Calculated properties

ZnCuP (F-43m) by r²SCAN → volumetric mass density 5.96 g/cm3, atomisation energy per atom 3.06 eV per atom
Ba3GeTc2O9 (P4/mmm) by r²SCAN → volumetric mass density 7.15 g/cm3, decomposition energy (negative if stable) 70 meV per atom, atomisation energy per atom 5.58 eV per atom, DOS at E_F 0.04 per eV per atom
CuAu-ordered CuAlSe2 (P-4m2) by r²SCAN → volumetric mass density 4.78 g/cm3, decomposition energy (negative if stable) 12 meV per atom, atomisation energy per atom 3.88 eV per atom [experiment: CuAlSe2 (chalcopyrite, I-42d): density = 4.69 g/cm³ (298 K)]
CrLaSrO4 (I4mm) by r²SCAN+U → volumetric mass density 6.11 g/cm3
AuCuPd (P4/mmm) by r²SCAN → volumetric mass density 13.90 g/cm3, decomposition energy (negative if stable) 23 meV per atom, atomisation energy per atom 3.92 eV per atom, DOS at E_F 0.32 per eV per atom
Si2CN4 (Aea2) by r²SCAN → volumetric mass density 2.23 g/cm3, decomposition energy (negative if stable) 85 meV per atom, atomisation energy per atom 5.93 eV per atom
Ag2GeS3 (Cmc21) by r²SCAN → volumetric mass density 4.76 g/cm3, decomposition energy (negative if stable) 0 meV per atom, atomisation energy per atom 3.38 eV per atom [experiment: density = 4.828 g/cm³ (orthorhombic, calculated from lattice parameters, X-ray)]
Fe2PdBr8 (C2/m) by r²SCAN+U+rVV10 → volumetric mass density 4.22 g/cm3, decomposition energy (negative if stable) 67 meV per atom
Ti3NbAl2 (P-3m1) by GGA-PBE → volumetric mass density 4.81 g/cm3, decomposition energy (negative if stable) -6 meV per atom, atomisation energy per atom 5.27 eV per atom, DOS at E_F 1.06 per eV per atom
VMg2O3 (C2/m) by r²SCAN → volumetric mass density 4.31 g/cm3, decomposition energy (negative if stable) 10 meV per atom, atomisation energy per atom 5.49 eV per atom
cubic perovskite RbMgF3 (Pm-3m) by r²SCAN → volumetric mass density 4.14 g/cm3, decomposition energy (negative if stable) -17 meV per atom, atomisation energy per atom 4.56 eV per atom
Pd2Mn2Rb3F12 (Pmm2) by r²SCAN+U → volumetric mass density 4.56 g/cm3
Mn4Rb7F18 (R3m) by r²SCAN+U → volumetric mass density 3.12 g/cm3, decomposition energy (negative if stable) 54 meV per atom
Al3Zr11Sc2 (I4/mmm) by r²SCAN → volumetric mass density 5.62 g/cm3, decomposition energy (negative if stable) 27 meV per atom, atomisation energy per atom 5.30 eV per atom, DOS at E_F 1.06 per eV per atom
CaCuO(PO4) (C2/c) by r²SCAN → volumetric mass density 3.94 g/cm3, decomposition energy (negative if stable) 75 meV per atom, atomisation energy per atom 5.13 eV per atom, DOS at E_F 0.17 per eV per atom
MoCrBr6 (P42/m) by r²SCAN+U+rVV10 → volumetric mass density 4.39 g/cm3, decomposition energy (negative if stable) 49 meV per atom
1T-MnO2 (P-3m1) by r²SCAN+U+rVV10 → volumetric mass density 4.60 g/cm3, decomposition energy (negative if stable) 74 meV per atom [experiment: MnO2 (phase not stated): density = 4.83 g/cm³ (293 K)]
Ca2SrN2 (P-3m1) by GGA-PBEsol → volumetric mass density 3.60 g/cm3
KLi2CuSe2 (P4/nmm) by r²SCAN → volumetric mass density 3.75 g/cm3, decomposition energy (negative if stable) 81 meV per atom, atomisation energy per atom 3.21 eV per atom
MnCrTi2O6 (P1) by r²SCAN+U → volumetric mass density 4.59 g/cm3, decomposition energy (negative if stable) 46 meV per atom
LaNiP (P63/mmc) by r²SCAN → volumetric mass density 6.61 g/cm3, decomposition energy (negative if stable) -62 meV per atom, atomisation energy per atom 5.27 eV per atom, DOS at E_F 0.37 per eV per atom
monoclinic MoMnSr2O6 by r²SCAN+U+rVV10 → volumetric mass density 5.52 g/cm3, decomposition energy (negative if stable) -17 meV per atom [experiment: MoMnSr2O6 ((NH4)3FeF6 type, Fm-3m): density = 5.516 g/cm³ (X-ray density)]
InNi2Er2 (P4/mbm) by r²SCAN → volumetric mass density 9.87 g/cm3, decomposition energy (negative if stable) 31 meV per atom, DOS at E_F 0.53 per eV per atom
AuAgK2I6 (C2/m) by r²SCAN+rVV10 → volumetric mass density 4.96 g/cm3, decomposition energy (negative if stable) 11 meV per atom, atomisation energy per atom 2.51 eV per atom
PaScSr2O6 (I4/m) by r²SCAN → volumetric mass density 6.22 g/cm3, decomposition energy (negative if stable) -59 meV per atom, atomisation energy per atom 6.73 eV per atom
Sr3IrC3N3 (P63/m) by r²SCAN → volumetric mass density 4.78 g/cm3, atomisation energy per atom 5.75 eV per atom
MgB2H8 (P-3m1) by r²SCAN+rVV10 → volumetric mass density 0.91 g/cm3, decomposition energy (negative if stable) 111 meV per atom, atomisation energy per atom 3.15 eV per atom [experiment: MgB2H8 (γ, Ia-3d): density = 0.5431 g/cm³]
Ba5Sr2Pd (I4/m) by r²SCAN → volumetric mass density 3.80 g/cm3, atomisation energy per atom 2.35 eV per atom, DOS at E_F 1.06 per eV per atom
CrFeI2F2 (I4122) by r²SCAN+U → volumetric mass density 4.97 g/cm3, decomposition energy (negative if stable) 75 meV per atom
CrMnTbO6 (Cmcm) by r²SCAN+U → volumetric mass density 5.97 g/cm3, decomposition energy (negative if stable) 159 meV per atom
NaRbCsSb (F-43m) by r²SCAN+rVV10 → volumetric mass density 4.04 g/cm3, decomposition energy (negative if stable) 26 meV per atom, atomisation energy per atom 1.92 eV per atom
MnTlKCl6 (R3) by r²SCAN+U → volumetric mass density 3.38 g/cm3